crystal  space group  system  theory  result
β-BiI  C2/m  -0.5% biaxial strain in the (100) plane  r²SCAN+D3(BJ)  longest distance from I to its first shell of neighbours 3.123 Å
demicheleite-(I) (bismuth sulfoiodide)  -  -  PBE+D3(BJ)  longest distance from I to its first shell of neighbours 3.219 Å
Cs2PdI2F4  C2/m  +1.2% biaxial strain in the (010) plane  DFT (PBE)  longest distance from I to its first shell of neighbours 3.047 Å
Au2BrI  Amm2  +1% biaxial strain in the (010) plane  PBE+D3(BJ)  longest distance from I to its first shell of neighbours 2.686 Å; strain normal to the (010) plane -0.282 %